{"formula": "O interstitial in the interfacial region of Al₂O₃ on As-terminated (001) In₀.₅Ga₀.₅As", "case": "8.6 Å into the In0.5Ga0.5As from interface 1, the upper As-terminated (001) face of In0.5Ga0.5As against Al2O3, bonded to 1 As + 1 Ga at charge 0, bonded to 2 Ga + 2 In at charge -2", "xc": "HSE06", "remark": "one site in one model; its depth differs with its charge", "net spin magnetic moment in charge state -2 [μB]": 0.00, "d_min of the O atom (bond to Ga, q = -2) [Å]": 1.944, "intrinsic atomic orbital charge, O atom, q = -2 [e]": -0.83}
{"formula": "N vacancy near the SiO₂/polar-Al₀.₂₅Ga₀.₇₅N interfaces", "case": "0.7 Å into the Al0.25Ga0.75N from interface 2, the N face, (000-1), of Al0.25Ga0.75N against SiO2, at a site bonded to 1 Al + 2 Ga + 1 Si", "xc": "HSE06", "remark": "one site in one model; the defect moves or rebonds away from this site", "net spin magnetic moment in charge state -1 [μB]": 0.00, "smallest Al-Ga spacing across the vacancy for defect charge -1 [Å]": 3.21}
{"formula": "Si dangling bond (backed by three C) with N in place of the Si near the interface of SiO2 on the polar faces of 4H-SiC (model 2)", "case": "at a depth of 0.8 Å in 4H-SiC, measured from interface 1 between its Si face (0001) and SiO₂", "xc": "HSE06", "remark": "one site in one model", "net spin magnetic moment in charge state +2 [μB]": 0.00, "d_min of the N atom (bond to C, q = +2) [Å]": 1.458, "intrinsic atomic orbital charge, N atom, q = +2 [e]": 0.11}
{"formula": "Si vacancy near the SiO₂/Si(111) interface", "case": "Δz = 1.9 Å into Si from interface 1, site with coordination 4 (all Si)", "xc": "HSE06", "remark": "one site in one model", "net spin magnetic moment in charge state +2 [μB]": 0.00, "shortest distance between Si atoms on opposite sides of the vacancy, charge state +2 [Å]": 2.78}
{"formula": "H interstitial near the amorphous Al₂O₃/amorphous SiO₂ interface", "case": "z = 3.6 Å into a-SiO₂ (z = 0 at interface 1), nearest bonded atoms 1 O at q = +1 and 1 Si at q = -1", "xc": "HSE06", "remark": "one site in one model; its depth differs with its charge", "net spin magnetic moment in charge state -1 [μB]": 0.00, "d_min of the H atom (bond to Si, q = -1) [Å]": 1.471, "intrinsic atomic orbital charge, H atom, q = -1 [e]": -0.15}
{"formula": "F-decorated V_O near the interface of SiO₂ on Si₀.₇₅Ge₀.₂₅(001) strained to match Si", "case": "0.4 angstroms inside the SiO₂ (amorphous) from interface 1", "xc": "HSE06", "remark": "one site in one model; its depth differs with its charge", "net spin magnetic moment in charge state 0 [μB]": 1, "d_min of the F atom (bond to Si, q = 0) [Å]": 1.578, "intrinsic atomic orbital charge, F atom, q = 0 [e]": -0.54, "largest Hirshfeld atomic magnetic moment, on Si, in charge state 0 [μB]": 0.54}
{"formula": "Ca_W point defect in suspended monolayer 2H-WSe₂", "xc": "HSE06", "remark": "the spin is unsure; may be a broken-symmetry spin state; such sites, shapes and spins missed their lab check", "total magnetic moment (spin only) in charge state -1 [μB]": 1, "total magnetic moment (spin only) in charge state -2 [μB]": 0.0}
{"formula": "single NO molecule on a free-standing h-BN monolayer containing a ten-atom hole of two fused rings, with one H on each of its 8 rim atoms", "case": "the relaxed defect's two sides differ, and one is called the upper, in its physisorption well on the way out below", "xc": "RPBE-D3(0) on r²SCAN+rVV10 geometries", "net spin magnetisation [μB]": 1}
{"formula": "H interstitial near the amorphous Al₂O₃/amorphous Si₃N₄ interface", "case": "d = 1.1 Å from interface 2 into a-Si₃N₄, bonding: 1 O (q = +1), 1 Al + 1 Si (q = -1)", "xc": "HSE06", "remark": "one site in one model", "net spin magnetic moment in charge state -1 [μB]": 0.00, "d_min of the H atom (bond to Al, q = -1) [Å]": 1.603, "intrinsic atomic orbital charge, H atom, q = -1 [e]": -0.27}
{"formula": "C_O+H near the a-SiO₂/a-InGaZnO₄ interface (model 2)", "case": "3.7 angstroms inside the InGaZnO₄ (amorphous) from interface 1", "xc": "HSE06", "remark": "one site in one model", "net spin magnetic moment in charge state -1 [μB]": 0.00}
{"formula": "F at an S vacancy near the interface of hexagonal BN with monolayer MoS₂", "case": "1L-MoS₂ side of interface 1, defect-interface separation 1.5 Å", "xc": "HSE06+D3(BJ)", "remark": "one site in one model", "net spin magnetic moment in charge state -1 [μB]": 0.00, "d_min of the F atom (bond to Mo, q = -1) [Å]": 2.129, "intrinsic atomic orbital charge, F atom, q = -1 [e]": -0.53}
{"formula": "N replacing O, plus added H, near the interface of an amorphous Al₂O₃ layer on amorphous InGaZnO₄", "case": "6.5 angstroms inside the InGaZnO₄ (amorphous) from interface 1", "xc": "HSE06", "remark": "one site in one model; the passivant doesn't stay bonded at the defect", "net spin magnetic moment in charge state +2 [μB]": 0.00}
{"formula": "near-interfacial H_i defect in a heterostructure of HfO₂/SiO₂ on Si₀.₇₅Ge₀.₂₅(001) epitaxially strained to Si", "case": "0.3 Å into the amorphous SiO2 from interface 4, the lower (001) face of Si0.75Ge0.25 against SiO2, bonded to 1 O at charge +1, bonded to 1 Si at charge -1", "xc": "HSE06", "remark": "one site in one model; its rebonding leaves an atom further out short of a bond", "net spin magnetic moment in charge state 0 [μB]": 1, "d_min of the H atom (bond to Si, q = 0) [Å]": 1.488, "intrinsic atomic orbital charge, H atom, q = 0 [e]": -0.16, "largest Hirshfeld atomic magnetic moment, on Ge, in charge state 0 [μB]": 0.45}
{"formula": "O vacancy near the Si₄O₅N₂-on-Si(001) interface after Cl addition to the defect", "case": "0.3 angstroms inside the Si₄O₅N₂ (amorphous) from interface 1", "xc": "HSE06", "remark": "one site in one model; its depth differs with its charge", "net spin magnetic moment in charge state 0 [μB]": 1, "d_min of the Cl atom (bond to Si, q = 0) [Å]": 2.003, "intrinsic atomic orbital charge, Cl atom, q = 0 [e]": -0.28, "largest Hirshfeld atomic magnetic moment, on Si, in charge state 0 [μB]": 0.55}
{"formula": "one Cl atom on free-standing graphene with a divacancy", "case": "at the transition state for passing through", "xc": "r²SCAN+rVV10", "remark": "bonds of the sheet break open", "net spin magnetisation [μB]": 1}
{"formula": "Si vacancy with added 2 H near the interface of HfO2/SiO2 on Si(001)", "case": "3.0 Å deep in Si, interface 1, top SiO₂/Si(001) interface", "xc": "HSE06", "remark": "one site in one model", "net spin magnetic moment in charge state +2 [μB]": 0.00}
{"formula": "Si vacancy with added 3 H near the interface of pseudomorphic Si0.75Ge0.25 on Si(001)", "case": "d_int = 3.4 Å (in Si₀.₇₅Ge₀.₂₅, from interface #1)", "xc": "HSE06", "remark": "one site in one model", "net spin magnetic moment in charge state +1 [μB]": 0.00}
{"formula": "hafnium on the gallium site near the interface of a-HfO₂ on a-InGaZnO₄", "case": "z = 2.9 Å into a-InGaZnO₄ (z = 0 at interface 1), bonding neighbors: 4 O", "xc": "HSE06", "remark": "one site in one model", "net spin magnetic moment in charge state +1 [μB]": 0.00, "d_min of the Hf atom (bond to O, q = +1) [Å]": 1.942, "intrinsic atomic orbital charge, Hf atom, q = +1 [e]": 1.56}
{"formula": "O interstitial near the amorphous Al₂O₃/amorphous InGa₃Zn₂O₈ interface", "case": "d = 6.9 Å from interface 2 into a-InGa₃Zn₂O₈, bonding: 2 O (q = +2), 1 Ga + 2 In (q = -2)", "xc": "HSE06", "remark": "one site in one model", "net spin magnetic moment in charge state +2 [μB]": 0.00, "nearest-neighbor distance of the O atom, to O, charge state +2 [Å]": 1.390, "intrinsic atomic orbital charge, O atom, q = +2 [e]": -0.01}
{"formula": "vacancy of Mo beside O on Se's site in free-standing monolayer 2H-MoSe2", "xc": "HSE06", "remark": "the spin is unsure; such sites, shapes and spins missed their lab check", "total magnetic moment (spin only) in charge state 0 [μB]": 0.0}
{"formula": "an O vacancy with added 2 H near the interface of Al2O3 on GaN(0001)", "case": "1.1 Å into the amorphous Al2O3 from interface 1, the Ga face, (0001), of GaN against Al2O3", "xc": "HSE06", "remark": "one site in one model; the passivant doesn't stay bonded at the defect", "net spin magnetic moment in charge state +3 [μB]": 1, "largest Hirshfeld atomic magnetic moment, on Ga, in charge state +3 [μB]": 0.43}
{"formula": "Se-substituted N dangling bond (three Al back-bonds) near the Al₂O₃/Al₀.₂₅Ga₀.₇₅N(0001) interface", "case": "1.3 Å inside Al₀.₂₅Ga₀.₇₅N from interface 2, Al₂O₃/Al₀.₂₅Ga₀.₇₅N on the (0001̄) N face", "xc": "HSE06", "remark": "one site in one model", "net spin magnetic moment in charge state +1 [μB]": 1, "d_min of the Se atom (bond to Al, q = +1) [Å]": 2.316, "intrinsic atomic orbital charge, Se atom, q = +1 [e]": -0.18, "largest Hirshfeld atomic magnetic moment, on N, in charge state +1 [μB]": 0.71}
{"formula": "O vacancy near the amorphous ZrO₂/amorphous Al₂O₃ interface", "case": "z = 2.0 Å into a-ZrO₂ (z = 0 at interface 1), bonding neighbors: 3 Zr", "xc": "HSE06", "remark": "one site in one model; the defect moves or rebonds away from this site", "net spin magnetic moment in charge state +2 [μB]": 0.00, "shortest distance between Zr atoms on opposite sides of the vacancy, charge state +2 [Å]": 3.45}
{"formula": "zinc on the aluminum site near the interface of a-Al₂O₃ on a-In₃GaZn₂O₈", "case": "z = 0.3 Å into a-In₃GaZn₂O₈ (z = 0 at interface 1), bonding neighbors: 5 O", "xc": "HSE06", "remark": "one site in one model", "net spin magnetic moment in charge state +1 [μB]": 0.00, "d_min of the Zn atom (bond to O, q = +1) [Å]": 1.965, "intrinsic atomic orbital charge, Zn atom, q = +1 [e]": 1.54}
{"formula": "O interstitial near the amorphous HfO₂/amorphous Al₂O₃ interface", "case": "d = 5.5 Å from interface 1 into a-Al₂O₃, first shell: 1 Al / 1 O (charge +1), 3 Al (charge -2)", "xc": "HSE06", "remark": "one site in one model", "net spin magnetic moment in charge state -1 [μB]": 1, "d_min of the O atom (bond to Al, q = -1) [Å]": 1.775, "intrinsic atomic orbital charge, O atom, q = -1 [e]": -0.77, "largest Hirshfeld atomic magnetic moment, on O, in charge state -1 [μB]": 0.64}
{"formula": "C on O's site with added H near the interface of amorphous SiO2 on β-Ga2O3(-201)", "case": "at a depth of 3.2 Å inside the β-Ga₂O₃, measured from interface 1", "xc": "HSE06", "remark": "one site in one model", "net spin magnetic moment in charge state 0 [μB]": 1, "largest Hirshfeld atomic magnetic moment, on C, in charge state 0 [μB]": 0.53}
{"formula": "nitrogen on the oxygen site near the interface of a-Al₂O₃ on a-InGaZn₄O₇", "case": "distance to interface 1 = 0.3 Å, in a-Al₂O₃, nearest neighbors 1 × Al, 1 × Ga, 2 × Zn", "xc": "HSE06", "remark": "one site in one model", "net spin magnetic moment in charge state +4 [μB]": 1, "d_min of the N atom (bond to O, q = +4) [Å]": 1.307, "intrinsic atomic orbital charge, N atom, q = +4 [e]": 0.11, "largest Hirshfeld atomic magnetic moment, on N, in charge state +4 [μB]": 0.47}
{"formula": "Sc on Hf's site near the interface of monoclinic HfO2(001) on amorphous SiO2", "case": "in monoclinic HfO₂, 1.1 Å from interface 2, at a 7-O coordinated site", "xc": "HSE06", "remark": "one site in one model", "net spin magnetic moment in charge state +1 [μB]": 0.00, "d_min of the Sc atom (bond to O, q = +1) [Å]": 1.899, "intrinsic atomic orbital charge, Sc atom, q = +1 [e]": 1.38}
{"formula": "a Ga dangling bond (backed by two As and one O) with added F near the interface of Al2O3 on Ga-terminated GaAs(001)", "case": "0.7 Å into the GaAs from interface 1, the upper cation-terminated (001) face of GaAs against Al2O3", "xc": "HSE06", "remark": "one site in one model; the passivant also bonds to other atoms", "net spin magnetic moment in charge state 0 [μB]": 0.00, "d_min of the F atom (bond to Al, q = 0) [Å]": 1.900, "intrinsic atomic orbital charge, F atom, q = 0 [e]": -0.49}
{"formula": "interstitial H near the interface of amorphous Al2O3 on ZnO(11-20)", "case": "z = 4.2 Å into a-Al₂O₃ (z = 0 at interface 2), nearest bonded atoms 1 O at q = +1 and 1 Al at q = -1", "xc": "HSE06", "remark": "one site in one model", "net spin magnetic moment in charge state +1 [μB]": 0.00, "d_min of the H atom (bond to O, q = +1) [Å]": 0.975, "intrinsic atomic orbital charge, H atom, q = +1 [e]": 0.40}
{"formula": "near-interface Ga vacancy, Al₂SiO₅ on (0001) GaN", "case": "GaN side of interface 1, the Ga-face (0001) of GaN facing Al₂SiO₅, 6.1 Å in, 4 N neighbours", "xc": "HSE06", "remark": "one site in one model", "net spin magnetic moment in charge state 0 [μB]": 3, "shortest distance between N atoms on opposite sides of the vacancy, charge state 0 [Å]": 3.46, "largest Hirshfeld atomic magnetic moment, on N, in charge state 0 [μB]": 0.73}
{"formula": "Si DB (back bonds: 2 Si, 1 O) + Cl near the Al₂O₃/Si(001) interface", "case": "0.6 Å deep in Si, interface 1, top Al₂O₃/Si(001) interface", "xc": "HSE06", "remark": "one site in one model", "net spin magnetic moment in charge state 0 [μB]": 0.00, "d_min of the Cl atom (bond to Si, q = 0) [Å]": 2.089, "intrinsic atomic orbital charge, Cl atom, q = 0 [e]": -0.25}